Relaxed structures from a DFT study of interstitial N at the Si core of the 90° Shockley partial in SiC (F-43m)

They can include metastable forms and reference structures, such as a clean host or a free molecule. Learned potentials proposed many of the starting structures, and made any amorphous part.

The defect in the dipole's cell (C288NSi288, charge +3), relaxed in r2SCAN:
577
Lattice="15.0888 -15.1411 0.0158 16.9147 15.1411 -0.0209 0 0 12.3218" pbc="T T T"
C 17.398 -10.402 0.009
Si 19.146 -9.746 0.016
C 8.439 -7.893 0.012
C 13.82 -7.882 0.008
C 19.138 -7.875 0.015
Si 15.604 -7.256 0.01
Si 10.234 -7.249 0.009
Si 20.902 -7.246 0.018
C 15.638 -5.363 0.011
C 20.924 -5.378 0.018
C 10.257 -5.324 0.006
Si 22.698 -4.781 0.03
Si 12.077 -4.716 0.014
Si 17.428 -4.736 0.01
C 22.752 -2.899 0.028
C 27.847 -2.915 0.006
C 12.165 -2.812 0.026
C 17.53 -2.846 0.006
Si 14.019 -2.2 0.017
C 14.278 -0.313 0.019
Si 16.091 0.325 0.001
C 16.274 2.21 0.006
C 27.273 2.155 0.002
C 11.053 2.329 0.017
Si 18.083 2.841 -0.001
Si 12.82 2.9 0.016
C 18.15 4.73 0.004
C 23.548 4.674 0.026
C 12.859 4.761 0.017
Si 19.95 5.347 0.005
Si 25.351 5.318 0.001
Si 9.342 5.405 0.003
Si 14.629 5.38 0.01
C 9.338 7.249 0.007
C 19.962 7.245 0
C 14.631 7.254 0.01
Si 11.104 7.863 0.027
Si 16.398 7.886 0
Si 21.751 7.87 0.002
C 16.359 9.772 -0.007
C 21.723 9.776 -0.013
Si 12.827 10.36 0.007
Si 18.121 10.401 -0.015
Si 23.547 2.749 0.064
C 11.08 9.72 0.052
Si 24.523 -2.321 0.172
Si 10.873 0.49 0.175
C 25.06 -0.499 0.605
Si 8.671 0.507 1.099
C 26.595 -0.493 1.312
C 13.061 -12.937 1.541
Si 14.818 -12.298 1.543
C 14.741 -10.408 1.546
C 20.043 -10.391 1.546
Si 16.504 -9.773 1.548
C 11.125 -7.887 1.549
C 16.49 -7.886 1.549
Si 12.925 -7.258 1.55
C 7.534 -5.321 1.539
Si 9.342 -4.665 1.522
C 20.145 -2.869 1.546
C 3.797 -2.843 1.531
C 9.35 -2.686 1.488
Si 5.564 -2.213 1.527
Si 16.695 -2.207 1.545
C 22.17 -0.383 1.491
C 5.329 -0.309 1.534
C 16.938 -0.32 1.528
Si 3.482 0.329 1.53
Si 18.767 0.31 1.501
Si 30.183 0.311 1.501
C 3.281 2.215 1.526
C 18.959 2.196 1.532
C 8.468 2.328 1.485
Si 26.271 2.721 1.549
Si 20.798 2.799 1.535
Si 5.003 2.878 1.517
Si 15.434 2.857 1.547
Si 10.212 2.973 1.538
C 15.493 4.739 1.549
C 20.843 4.701 1.543
C 26.244 4.661 1.536
Si 6.697 5.405 1.53
Si 17.276 5.367 1.543
C 22.66 7.237 1.545
C 17.284 7.254 1.541
Si 19.063 7.877 1.538
C 13.714 9.754 1.55
C 19.027 9.773 1.528
Si 15.463 10.397 1.534
Si 20.8 10.397 1.524
C 15.375 12.282 1.518
Si 17.112 12.926 1.512
C 16.912 14.819 1.502
Si 11.129 -9.809 1.55
C 21.776 -7.885 1.554
Si 7.538 -7.256 1.552
Si 18.258 -7.251 1.552
Si 23.544 -7.284 1.56
C 12.957 -5.351 1.554
C 18.288 -5.37 1.551
C 23.54 -5.442 1.566
Si 20.063 -4.75 1.555
Si 25.291 -4.831 1.63
Si 14.766 -4.734 1.552
C 14.87 -2.838 1.555
Si 21.923 -2.271 1.558
Si 26.966 -2.327 1.554
Si 11.296 -2.146 1.558
C 11.719 -0.277 1.625
Si 13.502 0.342 1.57
C 13.647 2.228 1.556
C 10.222 4.809 1.552
Si 22.653 5.314 1.565
Si 11.995 5.4 1.554
C 11.989 7.253 1.563
Si 13.75 7.882 1.551
C 25.263 -2.991 1.718
C 24.386 2.103 1.656
Si 23.921 0.23 1.869
C 8.115 -0.315 2.75
Si 8.325 -2.196 3.006
C 29.287 -0.337 3.001
Si 21.343 0.267 3.022
Si 27.405 0.264 2.958
Si 6.163 0.398 3.037
Si 7.603 2.944 3.029
C 15.73 -12.93 3.08
Si 17.473 -12.29 3.079
C 12.051 -10.424 3.086
C 17.401 -10.408 3.085
Si 13.832 -9.784 3.084
Si 19.151 -9.765 3.083
C 8.437 -7.893 3.093
C 13.82 -7.887 3.087
C 19.133 -7.895 3.089
Si 15.604 -7.258 3.088
Si 20.892 -7.269 3.092
Si 10.227 -7.239 3.084
C 15.64 -5.366 3.09
C 20.901 -5.416 3.094
C 10.242 -5.295 3.076
Si 22.667 -4.842 3.099
Si 6.593 -4.729 3.08
Si 12.07 -4.711 3.09
Si 17.428 -4.736 3.09
C 22.674 -3.019 3.094
C 27.851 -2.9 3.101
C 6.526 -2.827 3.063
C 12.149 -2.804 3.099
C 17.529 -2.848 3.087
Si 2.866 -2.216 3.072
Si 14.023 -2.198 3.095
Si 19.324 -2.223 3.083
C 2.661 -0.32 3.064
C 14.315 -0.31 3.104
C 19.544 -0.336 3.061
Si 0.838 0.321 3.058
Si 16.129 0.327 3.084
Si 10.993 0.481 3.129
C 16.286 2.212 3.085
C 21.658 2.153 3.098
C 27.248 2.161 3.061
C 5.904 2.255 3.056
C 11.058 2.324 3.088
Si 18.093 2.84 3.078
Si 29.035 2.816 3.054
Si 12.83 2.91 3.087
C 18.154 4.729 3.082
C 23.545 4.674 3.127
C 7.591 4.79 3.068
C 12.861 4.768 3.096
Si 19.953 5.344 3.083
Si 25.351 5.316 3.083
Si 9.345 5.42 3.083
Si 14.634 5.385 3.088
C 19.962 7.244 3.078
C 9.338 7.261 3.093
C 14.632 7.256 3.09
Si 11.108 7.861 3.108
Si 16.399 7.887 3.082
Si 21.751 7.868 3.081
C 11.09 9.706 3.134
C 16.359 9.772 3.075
C 21.724 9.775 3.067
Si 12.827 10.364 3.096
Si 18.121 10.4 3.068
C 18.029 12.292 3.055
Si 14.468 12.917 3.05
Si 23.535 2.751 3.185
Si 24.356 -2.346 3.27
N 9.392 -0.031 3.507
C 23.843 -0.514 3.733
C 22.304 -0.503 4.408
C 26.737 -0.381 4.543
C 13.046 -12.939 4.614
Si 14.812 -12.301 4.616
C 14.737 -10.411 4.624
C 20.047 -10.386 4.622
Si 11.148 -9.786 4.626
Si 16.502 -9.775 4.622
C 11.135 -7.872 4.622
C 16.487 -7.889 4.627
C 21.779 -7.879 4.633
Si 7.536 -7.256 4.635
Si 12.93 -7.252 4.625
Si 18.256 -7.255 4.626
Si 23.546 -7.273 4.649
C 18.284 -5.377 4.63
C 7.531 -5.324 4.624
C 12.962 -5.349 4.625
Si 20.057 -4.764 4.63
Si 9.334 -4.669 4.617
Si 14.769 -4.734 4.629
C 20.132 -2.892 4.627
C 3.812 -2.836 4.615
C 14.874 -2.838 4.631
C 9.331 -2.692 4.597
Si 21.905 -2.328 4.616
Si 26.96 -2.27 4.631
Si 5.583 -2.207 4.604
Si 11.275 -2.157 4.629
Si 16.698 -2.206 4.628
C 5.359 -0.298 4.578
C 16.936 -0.318 4.629
Si 3.492 0.336 4.588
Si 18.748 0.315 4.609
Si 30.157 0.309 4.558
Si 13.547 0.36 4.646
C 3.289 2.22 4.599
C 13.649 2.238 4.636
C 18.948 2.203 4.623
C 8.436 2.399 4.638
Si 20.779 2.814 4.624
Si 26.342 2.802 4.634
Si 5.007 2.888 4.593
Si 15.447 2.863 4.627
Si 10.22 2.976 4.611
C 15.496 4.742 4.629
C 20.837 4.713 4.628
C 26.28 4.707 4.619
C 10.22 4.804 4.632
Si 22.646 5.327 4.649
Si 6.7 5.411 4.608
Si 11.995 5.401 4.634
Si 17.281 5.368 4.624
C 22.657 7.244 4.627
C 11.988 7.251 4.648
C 17.287 7.256 4.622
Si 13.751 7.879 4.631
Si 19.067 7.879 4.618
C 13.717 9.747 4.63
C 19.033 9.776 4.61
Si 15.463 10.399 4.614
Si 20.807 10.401 4.606
C 15.373 12.287 4.597
Si 17.111 12.928 4.591
C 16.901 14.821 4.563
C 23.543 -5.425 4.653
Si 25.3 -4.819 4.689
C 25.278 -2.972 4.742
C 11.698 -0.261 4.668
C 24.56 2.138 4.74
Si 8.546 0.635 4.772
Si 24.991 0.258 4.952
C 10.255 -5.32 6.148
C 2.666 -0.312 6.129
C 19.631 -0.34 6.11
C 29.368 -0.34 6.115
Si 0.826 0.323 6.128
Si 21.516 0.258 6.052
Si 27.571 0.263 6.075
Si 6.044 0.401 6.133
C 21.69 2.154 6.141
C 5.88 2.268 6.15
Si 29.046 2.828 6.147
Si 18.125 10.405 6.149
C 18.036 12.298 6.136
Si 14.472 12.908 6.138
C 15.723 -12.928 6.153
Si 17.465 -12.284 6.151
C 12.055 -10.415 6.167
C 17.401 -10.401 6.16
Si 13.835 -9.78 6.166
Si 19.148 -9.744 6.156
C 8.439 -7.891 6.175
C 13.82 -7.882 6.167
C 19.139 -7.874 6.164
Si 15.604 -7.256 6.168
Si 10.233 -7.248 6.161
Si 20.903 -7.245 6.171
C 15.638 -5.363 6.171
C 20.924 -5.378 6.174
Si 22.698 -4.78 6.19
Si 6.602 -4.714 6.164
Si 12.077 -4.721 6.161
Si 17.429 -4.736 6.17
C 22.751 -2.898 6.189
C 27.847 -2.914 6.167
C 6.546 -2.796 6.156
C 12.164 -2.813 6.157
C 17.532 -2.846 6.169
Si 2.877 -2.207 6.154
Si 8.351 -2.179 6.15
Si 14.027 -2.204 6.169
Si 19.335 -2.221 6.16
C 7.993 -0.261 6.23
C 14.305 -0.311 6.187
Si 16.117 0.326 6.169
Si 11.191 0.528 6.196
C 16.28 2.213 6.17
C 27.273 2.156 6.161
C 11.026 2.319 6.177
Si 23.547 2.749 6.226
Si 18.09 2.844 6.162
Si 12.846 2.914 6.175
Si 7.563 3 6.173
C 18.153 4.733 6.166
C 23.549 4.675 6.189
C 7.575 4.823 6.166
C 12.852 4.764 6.177
Si 25.351 5.319 6.163
Si 9.343 5.413 6.174
Si 14.634 5.383 6.171
Si 19.953 5.35 6.167
C 9.34 7.253 6.174
C 14.631 7.255 6.171
C 19.965 7.251 6.162
Si 11.105 7.866 6.19
Si 16.4 7.888 6.162
Si 21.755 7.876 6.164
C 11.081 9.721 6.214
C 16.362 9.774 6.156
C 21.732 9.788 6.151
Si 12.828 10.361 6.169
Si 24.523 -2.32 6.333
C 25.06 -0.499 6.766
C 26.595 -0.492 7.473
C 9.406 -2.757 7.645
C 13.06 -12.935 7.697
Si 14.818 -12.295 7.698
C 14.741 -10.406 7.704
C 20.029 -10.355 7.695
Si 11.13 -9.809 7.709
Si 16.505 -9.771 7.703
C 11.126 -7.886 7.705
C 16.49 -7.885 7.707
C 21.771 -7.862 7.715
Si 7.541 -7.251 7.716
Si 12.925 -7.257 7.708
Si 18.259 -7.251 7.708
Si 23.544 -7.277 7.725
C 18.289 -5.371 7.71
C 23.541 -5.437 7.728
C 7.546 -5.31 7.703
C 12.955 -5.348 7.709
Si 9.361 -4.693 7.683
Si 14.766 -4.735 7.712
Si 20.063 -4.75 7.714
C 20.145 -2.869 7.707
C 3.829 -2.818 7.702
C 14.865 -2.837 7.715
Si 21.923 -2.271 7.719
Si 26.966 -2.326 7.715
Si 5.605 -2.165 7.703
Si 11.301 -2.188 7.688
Si 16.694 -2.209 7.708
C 22.171 -0.383 7.654
C 5.309 -0.265 7.683
C 11.633 -0.289 7.726
C 16.934 -0.321 7.702
Si 3.454 0.35 7.679
Si 18.768 0.31 7.669
Si 30.182 0.312 7.656
Si 13.508 0.352 7.723
C 3.261 2.231 7.679
C 13.634 2.228 7.715
C 18.96 2.197 7.696
C 8.414 2.353 7.714
Si 26.272 2.721 7.709
Si 20.799 2.801 7.698
Si 4.962 2.931 7.677
Si 10.189 2.934 7.743
Si 15.436 2.859 7.711
C 15.49 4.738 7.71
C 20.845 4.705 7.705
C 26.245 4.661 7.697
C 10.209 4.777 7.716
Si 22.654 5.318 7.727
Si 6.682 5.439 7.696
Si 11.984 5.386 7.723
Si 17.278 5.37 7.706
C 11.983 7.241 7.726
C 22.665 7.245 7.707
C 17.288 7.258 7.703
Si 13.746 7.876 7.714
Si 19.07 7.886 7.7
C 13.712 9.749 7.711
C 19.04 9.784 7.692
Si 15.462 10.396 7.696
Si 20.818 10.419 7.689
C 15.374 12.281 7.679
Si 17.111 12.928 7.672
C 16.909 14.821 7.65
Si 25.291 -4.829 7.792
C 24.387 2.104 7.817
C 25.263 -2.99 7.879
Si 8.272 0.55 7.865
Si 23.922 0.231 8.031
Si 27.406 0.264 9.118
C 15.718 -12.927 9.238
Si 17.456 -12.28 9.243
C 12.052 -10.422 9.246
C 17.395 -10.401 9.245
Si 13.833 -9.783 9.245
Si 19.141 -9.749 9.249
C 13.82 -7.885 9.248
Si 15.605 -7.258 9.249
Si 10.233 -7.246 9.247
C 10.251 -5.314 9.241
Si 6.647 -4.665 9.246
C 17.527 -2.851 9.249
C 6.65 -2.672 9.234
Si 2.864 -2.204 9.231
Si 8.592 -2.157 9.223
Si 19.323 -2.225 9.246
C 2.63 -0.309 9.209
C 9.148 -0.313 9.194
C 19.544 -0.338 9.225
C 29.289 -0.336 9.16
Si 0.82 0.324 9.21
Si 16.097 0.326 9.25
Si 21.343 0.267 9.184
Si 5.987 0.541 9.243
C 16.275 2.21 9.247
C 27.25 2.162 9.221
C 5.812 2.378 9.226
Si 18.089 2.84 9.24
Si 29.036 2.817 9.214
Si 7.544 3.026 9.24
C 18.155 4.732 9.243
C 7.569 4.845 9.237
Si 25.352 5.316 9.245
Si 19.957 5.352 9.244
C 19.974 7.26 9.239
Si 16.396 7.883 9.243
Si 21.769 7.892 9.243
C 16.359 9.769 9.235
C 21.761 9.823 9.23
Si 18.122 10.402 9.229
C 18.028 12.294 9.214
Si 14.466 12.917 9.21
C 8.44 -7.894 9.254
C 19.13 -7.884 9.251
Si 20.888 -7.258 9.256
C 15.638 -5.366 9.251
C 20.899 -5.409 9.256
Si 22.667 -4.838 9.261
Si 12.071 -4.712 9.253
Si 17.428 -4.739 9.251
C 22.674 -3.016 9.255
C 27.85 -2.901 9.261
C 12.143 -2.798 9.259
Si 14.009 -2.203 9.258
C 14.246 -0.312 9.277
Si 10.874 0.365 9.294
C 11.014 2.237 9.254
C 21.659 2.153 9.26
Si 23.536 2.751 9.347
Si 12.794 2.868 9.262
C 12.842 4.737 9.257
C 23.546 4.675 9.288
Si 9.34 5.417 9.255
Si 14.621 5.369 9.252
C 14.626 7.245 9.251
C 9.338 7.259 9.254
Si 11.107 7.857 9.272
C 11.09 9.704 9.295
Si 12.827 10.363 9.257
Si 24.356 -2.344 9.431
C 23.844 -0.514 9.895
Si 8.167 0.535 10.484
C 22.305 -0.502 10.57
C 26.739 -0.38 10.704
C 5.209 -0.275 10.739
Si 30.156 0.309 10.721
C 8.422 2.336 10.737
Si 17.107 12.928 10.75
C 16.898 14.822 10.726
C 13.044 -12.939 10.777
Si 14.809 -12.3 10.781
C 14.736 -10.41 10.787
C 20.028 -10.357 10.8
Si 11.149 -9.787 10.789
Si 16.501 -9.774 10.789
C 11.136 -7.874 10.788
C 16.487 -7.889 10.791
C 21.773 -7.864 10.8
Si 7.539 -7.252 10.793
Si 12.93 -7.25 10.789
Si 18.255 -7.255 10.794
Si 23.544 -7.271 10.81
C 18.283 -5.378 10.794
C 23.543 -5.423 10.813
C 7.544 -5.315 10.787
C 12.959 -5.345 10.791
Si 20.057 -4.763 10.794
Si 25.3 -4.819 10.849
Si 9.357 -4.691 10.795
Si 14.767 -4.733 10.792
C 20.132 -2.892 10.789
C 3.812 -2.831 10.766
C 9.396 -2.757 10.804
C 14.866 -2.838 10.794
Si 21.905 -2.327 10.778
Si 26.961 -2.27 10.791
Si 5.577 -2.163 10.756
Si 11.284 -2.163 10.829
Si 16.69 -2.209 10.789
C 16.917 -0.321 10.786
Si 3.424 0.342 10.754
Si 13.426 0.345 10.834
Si 18.738 0.314 10.767
C 3.254 2.229 10.769
C 13.629 2.222 10.798
C 18.944 2.202 10.782
Si 20.777 2.814 10.784
Si 26.343 2.801 10.795
Si 4.961 2.924 10.784
Si 10.195 2.918 10.787
Si 15.425 2.851 10.79
C 15.488 4.734 10.789
C 20.837 4.714 10.788
C 26.281 4.706 10.779
C 10.211 4.771 10.786
Si 22.646 5.329 10.808
Si 6.685 5.431 10.785
Si 11.984 5.38 10.801
Si 17.275 5.365 10.784
C 11.984 7.238 10.807
C 22.661 7.249 10.787
C 17.286 7.253 10.782
Si 13.747 7.872 10.793
Si 19.068 7.88 10.779
C 13.714 9.742 10.79
C 19.035 9.777 10.768
Si 15.46 10.396 10.774
Si 20.811 10.411 10.766
C 15.37 12.285 10.756
C 25.278 -2.971 10.903
C 11.562 -0.27 10.887
C 24.561 2.138 10.901
Si 24.992 0.258 11.113
C 7.766 -0.295 12.046
Si 21.515 0.257 12.211
Si 27.572 0.262 12.238
C 15.718 -12.93 12.323
Si 17.46 -12.287 12.328
C 12.055 -10.416 12.33
Si 13.835 -9.78 12.33
Si 6.59 -4.723 12.322
C 6.514 -2.822 12.304
Si 2.865 -2.211 12.309
Si 8.298 -2.158 12.251
Si 19.334 -2.221 12.32
C 2.645 -0.316 12.311
C 19.628 -0.34 12.266
C 29.37 -0.34 12.279
Si 0.82 0.32 12.302
Si 6.016 0.358 12.273
C 5.875 2.249 12.294
C 21.689 2.153 12.3
Si 29.047 2.827 12.311
Si 7.576 2.957 12.295
C 7.576 4.8 12.308
C 18.027 12.294 12.292
Si 14.472 12.908 12.299
